compound & space group & case & functional & work function Φ [eV] \\
\hline
Y$_{4}$Ag$_{3}$Au & P4/mmm & (100) slab, Ag$_{2}$Au (out of Ag$_{3}$Au) termination above 4 Y & r²SCAN & 4.0 \\